| Formula | System | Method | Remark | min. harmonic freq. in the band [cm-1] | ν̃_harm of the band's highest-wavenumber component [cm-1] | Band position in the harmonic approximation with the electric vector perpendicular to the surface [cm-1] | Harmonic vibrational wavenumber for polarisation in the surface plane [cm-1] |
|---|---|---|---|---|---|---|---|
| α-cristobalite SiO2(101) with 4.9 single silanols per nm² | band of the Si-O stretch of OH bonded to Si (mixed with the motion of the slab's own bonds; 2 modes per cell) at the reacting site before the step O-HfI3* + H → O-HfI2* + HI (earlier: HfI4 binds at O-H and loses I as HI), 1.6 nm² cell | r²SCAN+rVV10 | such values missed their lab check in r2SCAN+rVV10 | 931 | 959 | 948 | 956 |